| Crystal | Space group | Method | Result |
|---|---|---|---|
| Ca2PdCu2 | No. 71 | r²SCAN with the coupling to phonons | γ (r2SCAN, with SOC correction if any) 6.11 mJ/(mol K²) |
| Zr4BN2 | No. 63 | r²SCAN with the coupling to phonons | γ (r2SCAN, with SOC correction if any) 6.29 mJ/(mol K²) |
| LuPdAl | No. 189 | Eliashberg theory (on r²SCAN's linear response, with PBEsol's spin-orbit correction) | γ (r2SCAN, with SOC correction if any) 5.81 mJ/(mol K²); anisotropic Eliashberg T_c (r2SCAN, with any spin-orbit correction) 0.6 K; electron-phonon coupling parameter λ_el-ph 0.46; superconducting T_c within the isotropic approximation to Eliashberg theory 0.5 K; λ_L (clean limit) 51 nm; ξ_0 (clean limit, r2SCAN + any SOC correction) 1039 nm |
| ScZr5N4 | C2/m | r²SCAN with the coupling to phonons | γ (r2SCAN, with SOC correction if any) 14.08 mJ/(mol K²) |
| Mo3Si4 | No. 139 | r²SCAN with the coupling to phonons | γ (r2SCAN, with SOC correction if any) 4.36 mJ/(mol K²) |
| ZrNb2C2 | Immm | r²SCAN with the coupling to phonons | γ (r2SCAN, with SOC correction if any) 4.36 mJ/(mol K²) |
| TiZn2Al | P4/mmm | r²SCAN with the coupling to phonons | γ (r2SCAN, with SOC correction if any) 3.89 mJ/(mol K²) |
| Hf3Te2 | No. 139 | Eliashberg theory (on r²SCAN's linear response, with PBEsol's spin-orbit correction) | γ (r2SCAN, with SOC correction if any) 5.85 mJ/(mol K²); anisotropic Eliashberg T_c (r2SCAN, with any spin-orbit correction) 0.3 K; electron-phonon mass enhancement parameter λ at the r2SCAN level, after any spin-orbit coupling correction 0.37; T_c from the isotropic Eliashberg equations using r2SCAN with any SOC correction applied 0.0 K; twice the first moment of the Eliashberg function α²F(ω) 43.3 meV²; Allen-Dynes logarithmic average frequency ω_ln (r2SCAN, any SOC correction included) 8.7 meV |